{"formula": "BaRh3Pb2 intermetallic", "sg": "P6/mmm", "xc": "HISS", "volume [Å³/atom]": 22}
{"formula": "BaSrMgZnN", "sg": "Pmmm", "case": "3 + 3 superlattice", "xc": "PBEsol", "volume [Å³/atom]": 25}
{"formula": "MgP2 (magnesium phosphide)", "sg": "I4_122", "xc": "PBEsol", "volume [Å³/atom]": 21}
{"formula": "Ca2Cu2BiSb (calcium copper bismuth antimonide)", "sg": "P-4m2", "case": "2 + 2 superlattice", "xc": "r²SCAN-L", "volume [Å³/atom]": 24}
{"formula": "CrCu2In intermetallic", "sg": "Fm-3m", "xc": "PET-OMat-S (machine-learned potential)", "volume [Å³/atom]": 15}
{"formula": "SrCaVO3", "sg": "P2/c", "case": "2 + 2 superlattice", "xc": "PBEsol", "remark": "not the ground state", "volume [Å³/atom]": 13}
{"formula": "YAuO2 (yttrium gold oxide)", "sg": "P6_3/mmc", "xc": "MACE-MPA-0 (machine-learned potential)", "volume [Å³/atom]": 17}
{"formula": "Ga4P2SbAs", "sg": "Pm", "case": "2 + 2 superlattice", "xc": "r2SCAN", "volume [Å³/atom]": 23}
{"formula": "MnFePt2Ni4 intermetallic", "sg": "P-4m2", "case": "2 + 2 superlattice", "xc": "PBEsol", "volume [Å³/atom]": 12}
{"formula": "Sc2NiRuGa2 intermetallic", "sg": "Pmma", "case": "1 + 1 superlattice", "xc": "r²SCAN+rVV10", "volume [Å³/atom]": 16}
{"formula": "GeZrO3", "sg": "R3m", "xc": "SevenNet-l3i5 (machine-learned potential)", "volume [Å³/atom]": 15}
{"formula": "ZrCrV4C2", "sg": "Amm2", "case": "1 + 1 superlattice", "xc": "r2SCAN", "volume [Å³/atom]": 12}
{"formula": "RhIn2 intermetallic", "sg": "P4/mmm", "xc": "PBEsol", "volume [Å³/atom]": 21}
{"formula": "Cu2SiGeAs2S2", "sg": "R3m", "case": "1 + 1 superlattice", "xc": "MACE-MPA-0 (machine-learned potential)", "volume [Å³/atom]": 20}
{"formula": "SiGeS4", "sg": "P-3m1", "case": "2 + 2 superlattice", "xc": "PET-OMAD-S+D3(BJ) (machine-learned potential)", "volume [Å³/atom]": 17}
{"formula": "TaTi", "sg": "Pm-3m", "case": "1 + 1 superlattice", "xc": "LDA", "volume [Å³/atom]": 16}